Simulation summary

* Nb2MnCo3 in P63/mmc: r²SCAN formation energy -0.08 eV per atom
* Ge4NiPd3 in Pm, under 5 GPa: PBEsol volume 14.7 Å³ per atom
* Al2AsP in Pm, fixed Ga2PAs cell: PBEsol (remark: without LO-TO splitting) highest zone-center phonon 435 cm⁻¹
* GeHfSi3Ti3 in Pm, (010) plane strained biaxially by +0.8%: PET-OMAD-S (machine-learned potential) energy relative to the unstrained cell 1.464 meV/atom, mean in-plane stress, positive in tension 1.901 GPa